Within PBEsol, the (100) Hf5NbN6 surface in C2/m (14.2 Å film) is found to have a computed bandgap energy of 0.00 eV.
ordered Al0.5In0.5B3N2P2 in Pm was studied in PET-MAD-S 1.6+D3(BJ) (machine-learned potential), where its maximum zone-centre phonon frequency ω_max of the modelled cell equals 1245 cm^-1.
Within PBE+D3(BJ), ordered In0.5Ga0.5S0.5Se0.5 in R3m is found to have a cell volume per atom of 25.2 Å³/atom.
HfZrTi2O8 in P1 was studied in PBE, where its E_mix (ref. ZrTiO4 and HfTiO4, both Pc) equals 0.220 meV per atom.
A neutral Sb vacancy in In3AsSb2 in Cm (30-atom cell, from the pure elements) was studied in r2SCAN (remark: doubtful), where its E_f equals 2.57 eV.
Within PBEsol, TiMo3Fe8 in P3m1 (remark: doubtful: it includes the strain energy of another functional's geometry) is found to have an E_f of -0.03 eV/atom.
PdSbSe in P213 was studied in PBEsol, where its E_f equals -0.45 eV/atom.
Within r2SCAN, the (100) surface of PtNiAl2 in I4/mmm (8.3 Å film) is found to have an E_vac − EF of 4.79 eV.
Within PBE, a neutral vacant silicon site (site 4 of 5) in ordered Ge0.5Si2.5N4 in Pm (28-atom cell) is found to have a computed largest spacing between adjacent energy levels near the Fermi level of 3.108 eV and a computed energy of the lowest unoccupied state relative to the highest occupied state of 0.000 eV.
the (010) α-CV2 surface (8.6 Å film) was studied in PET-OMAD-S (machine-learned potential), where its surface energy per unit area equals 3.47 J m-2.
Within PBE, the (010) ordered PtGe0.5Si0.5 surface in P21/m (5.5 Å film) is found to have a DOS near EF (about ±0.2 eV) of 0.471 states/eV per atom.
Within r2SCAN, HfWC2 in P-6m2 is found to have a DOS near EF (about ±0.4 eV) of 0.517 states/eV per atom.